First-principles data

Formula & Space group & Method & Unscreened plasma energy of free electrons [eV] & Least unscreened plasma energy over polarisations [eV] & Lowest plasmon [eV] & Plasmonic quality −ε1/ε2 at 633 nm & Sunlight absorbed by an opaque piece [%] & Daylight through a 10 nm film [%] \\
\hline
Ag3Zn4In & Pmma & r²SCAN & 7.70 & 7.54 & 10.64 & 0.93 & 20 & 15 \\